First-principles data

Q: What does DFT (r2SCAN) give for W₃PtC₂ [P6̄m2]?
A: The B0 is 355 GPa.